Computed values

With hybrid DFT (HSE06), we obtain for ordered Hf0.5Zr0.5Re2 (F-43m, No. 216) a volume of 17.1 Å³/atom.
Calculations on Na3TeF (Pm-3m, No. 221) (-2.4% biaxial strain parallel to (001), zero out-of-plane strain) with r2SCAN+D3(BJ) yield an energy relative to the unstrained cell of 7.389 meV/atom and a mean in-plane stress, positive in tension of -2.500 GPa.
Calculations on Al3BP3As (Pmm2, No. 25) with optB86b-vdW yield a formation energy of -0.40 eV/atom.
With DFT (r2SCAN), we obtain for Ag4S3O3 (P1, No. 1) (2.5 GPa) a volume of 16.0 Å³/atom.